Calculated properties

According to r2SCAN meta-GGA, tetragonal Ba$_{2}$InO$_{3}$Cl in P4/nmm has a bulk modulus B of 72 GPa. According to r2SCAN meta-GGA, Cu5In in P-62m has a bulk modulus B of 135 GPa.